DFT results

HgLiKF6 (P312), neutral He_i, 27-site supercell | DFT (LDA) (remark: doubtful: the average over energy may be far from the value at the Fermi level itself, and can even change the other way) | near-Fermi-level density of states (DOS, window half-width ≈ 0.4 eV) 0.588 states/eV per atom